At the BLYP level, neutral nitrogen in an interstitial position in CuAgRhY3Mg3 (space group #143) (supercell of 27 atoms) shows an average DOS within approximately ±0.4 eV of the Fermi level of 0.693 states/eV per atom.
According to PET-OMAD-S (machine-learned potential), the (010) face of Te (tellurium) (space group #19) (slab thickness = 17.0 Å) has a specific surface energy of 0.17 J m-2.
At the r²SCAN+rVV10 level, NiTa2Si2 (space group #12) shows an atomic volume of 13.8 A^3/atom.
According to r2SCAN, the (101) surface of Sr3Co2O4Cl2 (space group I4/mmm) (3.8 Å film) has an electron work function of 4.39 eV.
At the PBEsol+DMFT level, PdCo3Ti4 (space group #12) shows a computed energy gap of 0.00 eV.
At the PBEsol level, PbBrI (space group #62) shows a heat of formation of -0.93 eV per atom.
According to LDA, a (10-10)-oriented RuMgAs surface (space group #189) (slab thickness = 5.8 Å) has an average DOS within approximately ±0.2 eV of the Fermi level of 0.829 states/eV per atom.
At the r2SCAN level, a (110)-oriented MgCa4 surface (space group #87) (slab thickness = 13.6 Å) shows an average DOS within approximately ±0.2 eV of the Fermi level of 1.290 states/eV per atom.
According to SevenNet-0 (machine-learned potential), half-Heusler CoNbGe has an aggregate compressional wave velocity VP of 5.023 km s⁻¹, a shear sound speed (polycrystalline) of 1.987 km s⁻¹ and a Debye temperature from elastic constants of 265.9 K.
At the r2SCAN level, bismuth at the mercury position in HgCd2Mg3Te6 (space group #156) (on 1 of 4 sublattice sites) shows a unit cell dimension a of 4.631 Å, a unit-cell parameter c of 22.67 Å, an average of the 4 shortest interatomic distances from the doping site of 3.081 Å and a relative change in volume per atom of 1.557 %.
At the PBEsol level, Y2IrNi (space group P21/m) shows an atomic volume of 20.2 A^3/atom.
At the HSE06 level, a (110)-oriented Ni4Fe3Mn3 surface (space group #123) (slab thickness = 5.2 Å) (remark: doubtful: it includes the strain energy of another functional's geometry) shows a specific surface energy of 0.74 J m-2.